Calculated properties

DD-r2SCANH run on AgSc2AsSe2 in I-4m2 finished: theoretical band gap = 2.14 eV
GW (G₀W₀@PBE) run on half-Heusler titanium cobalt antimonide in F4̄3m, under biaxial strain of +1.5% in the (001) plane finished: theoretical band gap = 1.37 eV
DD-RSH-CAM run on Cd₂ZnC₃N₆ in C2/m, under biaxial strain of -1% in the (010) plane finished: theoretical band gap = 4.58 eV
DFT-HSE06 run on AlGa₂As₃ in I4̄m2, under biaxial strain of +1% in the (001) plane finished: theoretical band gap = 1.60 eV
DFT-r2SCAN run on Zn₃AuPd₂ in P4/mmm, pressure: 5 GPa finished: theoretical band gap = 0.00 eV
DFT-HSE06 run on NaBrF₂ in P6₃/mmc, -0.5% strain applied along the [0001] axis finished: theoretical band gap = 3.21 eV
HSE06+D3 run on 3R-molybdenum disulfide in R3m, -2% strain applied along the [11̄00] axis finished: theoretical band gap = 1.62 eV
PBE0-1/3 run on BiAsTe3 in P21/m (remark: doubtful: the k-mesh, or the interpolation on it, may be too coarse) finished: theoretical band gap = 1.58 eV
mTASK run on AlCs₂H₅ in P4/mmm finished: theoretical band gap = 6.33 eV
sX-LDA run on barium orthosilicate in I4/mmm finished: theoretical band gap = 4.27 eV
DFT-HSE06 run on BaSrNi4 in Immm finished: theoretical band gap = 0.00 eV
DFT (LDA) run on PbTi₃ in P6₃/mmc finished: theoretical band gap = 0.00 eV